Q: What does DFT (r2SCAN) give for the hydrogen-silicon pair (H_i–Si_Y) in cubic O3Y2 (net charge +2, at the Y lattice position having 6 O atoms 2.25 to 2.33 Å away) (remark: such values missed their lab check, which had only other elements)?
A: The initial-state Y 3d binding-energy shift from the perfect crystal (one atom 4.8 Å from the defect's centre) is 0.82 eV.